Simulation summary

Within rev-vdW-DF2, the WLa₂N₄ (010) surface in Fddd, no. 70 (t_film = 13.3 Å) is found to have an electron affinity of 3.37 eV.